Formula & System & Method & Remark & Desorption energy of the etching product [eV] \\
\hline
clean α-Al$_2$O$_3$(0001) surface & reaction Al(Me2amd)3* + 3 H* (on O) → Al vacancy holding 3 H + Al(Me2amd)3(g) (Me2amd = N,N'-dimethylacetamidinate) at a top Al atom (originally bonded to 3 O), 1.37 nm² slab cell & rev-vdW-DF2//r2SCAN+rVV10 & not checked against measurements; a state may be metastable & 3.79 \\
fluorinated monoclinic HfO2(-111), with 18.3 F per nm² & reaction Hf(CH3CN)* + 4 F* → Hf vacancy + HfF4(CH3CN)(g) at a top Hf atom (originally bonded to already come out onto the surface, 6.3 Å from its site, and has 6 F), in a rebuilt form of the surface, 1.31 nm² cell & HSE06-D3(BJ)//r2SCAN+rVV10 & not checked against measurements; the surface has many rebuilt forms, and lower ones may exist; the surface is metastable, as it has a lower form & 3.00 \\
α-AlF3(11-20) & reaction Al(Me2amd)2* + F* → Al vacancy + AlF(Me2amd)2(g) (Me2amd = N,N'-dimethylacetamidinate) at a top Al atom (originally bonded to 5 F), 1.39 nm² cell & r2SCAN+rVV10 & not checked against measurements & 5.80 \\
clean wurtzite ZnO(10$\bar{1}$0) surface & reaction ZnCl2(PEt3)* + 2 H* (on O) → Zn vacancy holding 2 H + ZnCl2(PEt3)(g) at a top Zn atom (originally bonded to 3 O), 1.34 nm² slab cell & HSE06-D3(BJ)//r2SCAN+rVV10 & not checked against measurements; a state may be metastable & 3.62 \\
β-ZrF$_4$(100) carrying one extra ZrF$_4$ formula unit & reaction Zr(PMe3)* + 4 F* → ZrF4(PMe3)(g) at the added Zr atom (originally bonded to 6 F), 1.54 nm² slab cell & RPBE//r2SCAN+rVV10 & not checked against measurements; a state may be metastable & -0.12 \\
ScF3(100) at its fivefold site & reaction Sc(PMe3)* + 3 F* → Sc vacancy + ScF3(PMe3)(g) at a top Sc atom (originally bonded to 5 F), 1.62 nm² cell & HSE06-D3(BJ)//r2SCAN+rVV10 & not checked against measurements; the vacancy's form may be peculiar to r2SCAN+rVV10 & 6.22 \\
fluorinated anatase TiO2(101), with 10.3 F per nm² & reaction Ti* + 4 F* → Ti vacancy + TiF4(g) at a top Ti atom (originally bonded to 4 O and 2 F), 1.16 nm² cell & rev-vdW-DF2//r2SCAN+rVV10 & not checked against measurements & 2.86 \\
fluorinated m-ZrO$_2$($\bar{1}$11) with 18.0 F/nm² & reaction Zr(hfac)3* + F* → Zr vacancy + ZrF(hfac)3(g) at a top Zr atom (originally bonded to already come out onto the surface, 6.4 Å from its site, and has 6 F), 1.33 nm² supercell with the surface rebuilt & HSE06-D3(BJ)//r2SCAN+rVV10 & not checked against measurements; crowded by its periodic images; the surface has many rebuilt forms, and lower ones may exist; the surface is metastable, as it has a lower form & 2.92 \\
fluorine-terminated bixbyite-type In$_2$O$_3$(111) with a F surface density of 3.4 nm⁻² & reaction In(OCH3)3* → In vacancy + In(OCH3)3(g) at a top In atom (originally bonded to 3 O and 3 F), 1.78 nm² slab cell & HSE06-D3(BJ)//r2SCAN+rVV10 & not checked against measurements & 6.98 \\
MgCl$_2$(10$\bar{1}$4) slab & reaction Mg(acnac)* + Cl* → Mg vacancy + MgCl(acnac)(g) (acnac = 4-iminopent-2-en-2-olate) at a top Mg atom (originally bonded to 5 Cl), 1.56 nm² slab cell & HSE06-D3(BJ)//r2SCAN+rVV10 & not checked against measurements & 2.93 \\
CdF$_2$(111) slab & reaction Cd(CH3COO)* + F* → Cd vacancy + CdF(CH3COO)(g) at a top Cd atom (originally bonded to 7 F), 1.50 nm² slab cell & r2SCAN+rVV10 & not checked against measurements & 4.73 \\
AgCl(100) slab & reaction Ag(NH3)* + Cl* → Ag vacancy + AgCl(NH3)(g) at a top Ag atom (originally bonded to 4 Cl), 1.81 nm² slab cell & ωB97M-V//r2SCAN+rVV10 & not checked against measurements; the whole slab distorted, so it may not be the real surface & 2.55 \\
ZnF$_2$(110) slab & reaction Zn(CH3)* + F* → Zn vacancy + ZnF(CH3)(g) at a top Zn atom (originally bonded to 5 F), 1.65 nm² slab cell & RPBE//r2SCAN+rVV10 & not checked against measurements & 0.99 \\
GaF3(01-12) at its sixfold site & reaction Ga(hfac)* + 2 F* → Ga vacancy + GaF2(hfac)(g) at a top Ga atom (originally bonded to 6 F), 2.01 nm² cell & ωB97M-V//r2SCAN+rVV10 & not checked against measurements & 4.59 \\
AlOF (amorphous) & reaction Al(hfac)3* → Al vacancy + Al(hfac)3(g) at a top Al atom (originally bonded to 4 F and 2 O), 1.39 nm² supercell with the surface rebuilt & ωB97M-V//r2SCAN+rVV10 & not checked against measurements; a state may be metastable; crowded by its periodic images; one site of one small amorphous model & 2.69 \\
CoCl2(10-14) & reaction Co(C2H5)2* → Co vacancy + Co(C2H5)2(g) at a top Co atom (originally bonded to 5 Cl), 1.49 nm² cell & rev-vdW-DF2//r2SCAN+rVV10 & not checked against measurements; another spin state is close in energy; its electronic state is in doubt & 2.40 \\